{"compound": "TaN", "space_group": "P-6m2", "system": "indium at the nitrogen position (In_{N})", "method": "optB86b-vdW on r2SCAN geometries", "remark": "not checked against measurements; may not be converged with the cell's size", "solution energy (against bulk In and N2) [eV]": 13.38}
{"compound": "single interstitial Mo atom in a-GeS2", "system": "+1 charge state, Fermi level at the middle of the gap, averaged over supercells using the most stable site in each", "method": "r2SCAN", "remark": "not checked against measurements; a learned potential made the glass; the guest binds to a flaw of the glass in some cells", "solution energy (against bulk Mo) [eV]": 0.08, "solution energy (against a free Mo atom) [eV]": -5.54}
{"compound": "Ni2Si", "space_group": "Pnma", "system": "Sn on Ni's site, the lowest of the inequivalent sites, rich limits set by the pure elements or spontaneous vacancies, ignoring other compounds", "method": "optB86b-vdW on r2SCAN geometries", "remark": "not checked against measurements", "solution energy (Ni-rich, Sn from bulk Sn) [eV]": 3.46, "solution energy (Si-rich, Sn from bulk Sn) [eV]": 2.66}
{"compound": "Nb", "space_group": "Im-3m", "system": "lithium in an interstitial position (Li_{i})", "method": "r2SCAN", "remark": "not checked against measurements", "solution energy (against bulk Li) [eV]": 3.34}